Calculated properties

Task: estimate the HSE06 result for cubic Cu3AuTiS4 (P-43m).
Answer: average volume per atom 18.8 Å^3/atom

Q: What does r2SCAN+rVV10 give for orthorhombic MgBeSe2 (Pna2_1)?
A: The average volume per atom is 21.2 Å^3/atom.

Task: estimate the r2SCAN result for K2BeS2 (Ibam).
Answer: average volume per atom 23.5 Å^3/atom

Task: estimate the r2SCAN result for cubic Ni2ZnSi (Fm-3m).
Answer: average volume per atom 11.1 Å^3/atom